Calculated properties

According to HSEsol+SOC, tetragonal RuNiCu4 [No. 123] has a computed band gap of 0.00 eV.

According to HSE06, tetragonal ZrOS [No. 129] has a computed band gap of 1.67 eV.

At the rVV10 level, monoclinic Mg3Sn2ZnO6 [No. 6] shows a computed band gap of 1.90 eV.

At the AM05 level, tetragonal LaLu2Zn [No. 99] (cell parameters taken from LaSc2Zn) shows a computed band gap of 0.00 eV.

According to DSH, Sn3Ge2S10 [P-3m1] (-1.6% biaxial strain in the (0001) plane) has a computed band gap of 1.78 eV.

At the B1WC level, tetragonal CdHg2ZnTe4 [No. 115] ((110) in-plane biaxial strain of -1%) shows a computed band gap of 0.67 eV.

According to HSE06, rhombohedral Na2Li2SrP2 [No. 166] has a computed band gap of 1.80 eV.

When unstrained ZnSnAs2 (I-42d) is measured, the band gap is 0.73 eV. According to PBE0, tetragonal ZnSnAs2 [No. 122] (cell parameters taken from ZnSnP2) has a computed band gap of 1.87 eV.